First-principles data

## W2Al (space group I4/mcm)
r²SCAN results
C33: 419.0 GPa
C44: 127.3 GPa
Hill-averaged Poisson ratio: 0.292
longitudinal wave velocity of the polycrystalline aggregate: 5.331 km/s
transverse wave speed cT in a polycrystalline solid: 2.889 km/s
Debye temperature from elastic constants: 386.9 K

## Sr2Cu2SiGe (space group P-6m2)
HSE results
C33: 95.57 GPa
C44: 31.42 GPa
Hill-averaged Poisson ratio: 0.382
longitudinal wave velocity of the polycrystalline aggregate: 3.957 km/s
transverse wave speed cT in a polycrystalline solid: 1.730 km/s
Debye temperature from elastic constants: 203.3 K

## CaY₂InS (space group P4/mmm, #123)
GGA-PBEsol results
C33: 132.6 GPa
C44: 23.00 GPa
Hill-averaged Poisson ratio: 0.240
longitudinal wave velocity of the polycrystalline aggregate: 4.977 km/s
transverse wave speed cT in a polycrystalline solid: 2.911 km/s
Debye temperature from elastic constants: 319.6 K

## CuNi₄Zn₅ (space group P4/mmm, #123)
GGA-PBEsol results
C33: 188.3 GPa
C44: 116.0 GPa
Hill-averaged Poisson ratio: 0.323
longitudinal wave velocity of the polycrystalline aggregate: 5.313 km/s
transverse wave speed cT in a polycrystalline solid: 2.714 km/s
Debye temperature from elastic constants: 399.5 K

## CdAgPt₂In₂ (space group P-4m2, #115)
HSE results
C33: 111.6 GPa
C44: 4.21 GPa
Hill-averaged Poisson ratio: 0.463
longitudinal wave velocity of the polycrystalline aggregate: 3.120 km/s
transverse wave speed cT in a polycrystalline solid: 0.816 km/s
Debye temperature from elastic constants: 99.66 K

## RbNa₂P (space group R-3m, #166)
GGA-PBEsol results
C33: 11.85 GPa
C44: 7.69 GPa
Hill-averaged Poisson ratio: 0.194
longitudinal wave velocity of the polycrystalline aggregate: 3.477 km/s
transverse wave speed cT in a polycrystalline solid: 2.143 km/s
Debye temperature from elastic constants: 229.7 K

## TiWSi₂C₄ (space group P3m1, #156)
GGA-PBEsol results
C33: 389.6 GPa
C44: 39.50 GPa
Hill-averaged Poisson ratio: 0.342
longitudinal wave velocity of the polycrystalline aggregate: 7.132 km/s
transverse wave speed cT in a polycrystalline solid: 3.496 km/s
Debye temperature from elastic constants: 517.9 K

## BaSr₂Lu₄O₉ (space group R3, #146)
GGA-PBEsol results
C33: 240.7 GPa
C44: 43.77 GPa
highest Γ-point phonon frequency of the simulation cell: 682.0 cm^-1
formation energy referenced to the R3 phases of Ba₃Lu₄O₉ and Sr₃Lu₄O₉: -10.21 meV/atom
Hill-averaged Poisson ratio: 0.301
longitudinal wave velocity of the polycrystalline aggregate: 5.063 km/s

## Zn₂GaAl₃O₈ (space group R-3m, #166)
GGA-PBEsol results
C33: 386.1 GPa
C44: 83.77 GPa
Hill-averaged Poisson ratio: 0.288
longitudinal wave velocity of the polycrystalline aggregate: 8.087 km/s
transverse wave speed cT in a polycrystalline solid: 4.414 km/s
Debye temperature from elastic constants: 687.6 K

## Zr₂Ir₃In₂ (space group R-3m, #166)
GGA-PBEsol results
C33: 231.8 GPa
C44: 46.35 GPa
Hill-averaged Poisson ratio: 0.354
longitudinal wave velocity of the polycrystalline aggregate: 4.343 km/s
transverse wave speed cT in a polycrystalline solid: 2.066 km/s
Debye temperature from elastic constants: 260.4 K

## YPdAgGe₂ (space group I-4m2, #119)
GGA-PBEsol results
C33: 183.9 GPa
C44: 49.21 GPa
Hill-averaged Poisson ratio: 0.332
longitudinal wave velocity of the polycrystalline aggregate: 4.614 km/s
transverse wave speed cT in a polycrystalline solid: 2.316 km/s
Debye temperature from elastic constants: 293.3 K

## TiSiC₂ (space group R3m, #160)
LDA results
C33: 410.6 GPa
C44: 22.91 GPa
Hill-averaged Poisson ratio: 0.353